Simulation summary

Nb4Mo8IrRh3 (space group Cm), -1.5% biaxial strain in the (001) plane by r²SCAN → cell length a 9.902 angstrom, unit cell dimension b 9.871 angstrom, unit-cell parameter c 7.061 angstrom, ρ_calc 10.97 g/cm³, mean NN distance 2.550 angstrom, shortest bond length from Mo to its first coordination sphere 2.458 angstrom
In4CuO7 (space group C2/m) by LDA → density of states within about 0.4 eV of the Fermi energy 0.096 states/eV per atom